Calculated properties

| Compound | Space group | Method | Result |
|---|---|---|---|
| monoclinic Ag8Au3 | C2/m, No. 12 | r²SCAN | states at Fermi level with spin-orbit coupling 0.27 per eV per atom |
| tetragonal Pt2ScSrTi | I-4m2, No. 119 | r²SCAN | states at Fermi level with spin-orbit coupling 0.68 per eV per atom |
| monoclinic CuNaPuSe2Te | P2_1/m, No. 11 | r2SCAN+rVV10 | states at Fermi level with spin-orbit coupling 0.46 per eV per atom |
| trigonal SeTeZr | P3m1, No. 156 | r2SCAN+rVV10 | states at Fermi level with spin-orbit coupling 0.12 per eV per atom |
| La3SnSb2 | Immm | r2SCAN+rVV10 | states at Fermi level with spin-orbit coupling 0.54 per eV per atom |
| tetragonal Hf5NiRu4 | P4/mmm, No. 123 | r²SCAN | states at Fermi level with spin-orbit coupling 0.31 per eV per atom; cohesive energy with spin-orbit coupling 6.67 eV/atom |
| hexagonal Bi2RhTi6 | P-62m, No. 189 | r²SCAN | states at Fermi level with spin-orbit coupling 0.46 per eV per atom |
| monoclinic AsSb2SeY4 | P2/m, No. 10 | r2SCAN+rVV10 | states at Fermi level with spin-orbit coupling 0.23 per eV per atom |
| monoclinic C3Cr2Ge3Ta4 | C2/c, No. 15 | r²SCAN | states at Fermi level with spin-orbit coupling 0.43 per eV per atom |
| tetragonal AgAu2Y3 | P4/mmm, No. 123 | r²SCAN | states at Fermi level with spin-orbit coupling 0.51 per eV per atom |
| orthorhombic Au2GaZn3 | Pmc2_1, No. 26 | r²SCAN | states at Fermi level with spin-orbit coupling 0.27 per eV per atom |
| tetragonal NiPd3Sn4Sr2 | P-4m2, No. 115 | r²SCAN | states at Fermi level with spin-orbit coupling 0.50 per eV per atom |